Simulation summary

* Sc<sub>6</sub>Fe<sub>3</sub>Zn<sub>3</sub>BC<sub>2</sub> (space group C2/m, no. 12): GAM (remark: doubtful: it includes the strain energy of another functional's geometry) mixing enthalpy with respect to P4/mmm Sc<sub>2</sub>FeZnC and P4/mmm Sc<sub>2</sub>FeZnB 5.253 meV/atom
* Sc<sub>6</sub>Fe<sub>3</sub>Zn<sub>3</sub>B<sub>2</sub>C (space group C2/m, no. 12): SevenNet-l3i5 (machine-learned potential) (remark: doubtful: the cell and its end members may not have kept one structure) mixing enthalpy with respect to P4/mmm Sc<sub>2</sub>FeZnC and P4/mmm Sc<sub>2</sub>FeZnB -3.682 meV/atom